Calculated properties

Q: What does PBEsol+DMFT give for TiAlCoCu2 (Cmcm)?
A: The largest lasting moment of a d shell in the paramagnet is 0.458 μB, the largest instantaneous moment of a d shell is 1.615 μB and the mass enhancement of the quasiparticles is 1.655.

Q: What does PBEsol+DMFT give for a neutral Cr-on-Al antisite (next to 11 Al and 1 Cr) in CrAl8 (I4/mmm) (27-atom cell)?
A: The largest lasting moment of a d shell in the paramagnet is 2.717 μB and the largest instantaneous moment of a d shell is 3.165 μB.